DFT results

compound  symmetry  case  functional  remark  result
tetragonal CoRh(110) surface  I41/amd, no. 141  7.7 Å slab  DFT (PBEsol)  -  surface energy 2.76 J/m²
trigonal InSbSn  P3m1, no. 156  -  OFR2  doubtful  density of states within about 0.4 eV of the Fermi level 0.478 states/eV per atom
rhombohedral Mg5Y  R32, no. 155  neutral vacant yttrium site, Mg-rich limit, 24-atom supercell  DFT (PBEsol)  -  formation energy 0.85 eV
triclinic CdCl4CuH8O4  P-1, no. 2  -  HSE06 hybrid DFT  -  calculated gap between filled and empty levels 3.327 eV; largest spin moment on one atom 0.736 μB
orthorhombic GeO  Imm2, no. 44  atomically thin sheet, 1-layer  r2SCAN+rVV10  -  cleavage energy 0.11 J/m²
tetragonal NbNiRu2  P4/mmm, no. 123  hafnium substitutional on niobium, 1 in every 8 substituted  r2SCAN meta-GGA  -  substitution energy -0.33 eV
tetragonal C2SiTi  P-4m2, no. 115  neutral vacant silicon site, 32-atom host supercell, chemical potentials taken from the elemental phases  r2SCAN meta-GGA  -  formation energy 7.59 eV
orthorhombic Cd3SeTe4Zn2(010) surface  Imm2, no. 44  4.4 Å slab  HISS  -  ionization potential 6.02 eV
monoclinic F6GaH6InN2  Cm, no. 8  -  DFT (PBEsol)  -  volume 9.9 Å³ per atom
monoclinic CrGe2LiO6(010) surface  C2/c, no. 15  8.5 Å slab  r2SCAN+rVV10  -  largest spin moment on one atom 2.535 μB
Chevrel-phase YMo6S8  R-3  neutral S vacancy (next to 4 Mo), 30-atom cell  DFT-LDA  -  density of states within about 0.4 eV of the Fermi level 0.387 states/eV per atom
AgIn5  Cmmm  (010) surface, 19.6 Å film  r2SCAN+D3(BJ)  -  work function 4.17 eV
Y2TaNbSi2  P-4m2  neutral Nb interstitial, 24-atom cell  HSE12  -  density of states within about 0.4 eV of the Fermi level 0.542 states/eV per atom
cubic AuMg7  Fm-3m, no. 225  manganese substitutional on magnesium (next to 12 Mg), 1 in every 56 substituted  r2SCAN meta-GGA  -  lattice constant a 8.698 Å; mean distance from the doped site to its 12 nearest neighbours 3.009 Å; change in volume per atom -0.623 %
rhombohedral ordered Hf0.5Ti0.5C  R3m, no. 160  -  vdW-DF3-opt2  -  density of states within about 0.4 eV of the Fermi level 0.163 states/eV per atom
tetragonal F6Li2Pt  P42/mnm, no. 136  neutral hydrogen in an interstitial position, supercell of 36 atoms  HSE06 hybrid DFT  -  calculated widest gap near the Fermi level 2.510 eV; calculated gap between filled and empty levels 0.000 eV; net spin moment of the cell 1 μB; largest spin moment on one atom 0.361 μB